{"compound": "Ga5As3Se3", "space_group": "No. 25", "system": "Ga-site Mg (Mg(Ga)), 2g site at (0, 0.34, 0.01)", "method": "DD-RSH-CAM", "remark": "further charges may be stable", "(0/+1) donor level above the valence band [eV]": 0.31, "(0/+1) donor level below the conduction band [eV]": 1.39, "(-1/0) acceptor level above the valence band [eV]": 0.56, "(-1/0) acceptor level below the conduction band [eV]": 1.13}
{"compound": "Si-I", "system": "F-F pair (F(i)–F(i))", "method": "HSE06", "pair binding energy for F(i)⁺¹ + F(i)⁺¹ -> (F(i)-F(i))⁺² (positive means attraction) [eV]": -0.17, "pair binding energy for F(i)⁻¹ + F(i)⁺¹ -> (F(i)-F(i))⁰ (positive means attraction) [eV]": 1.40}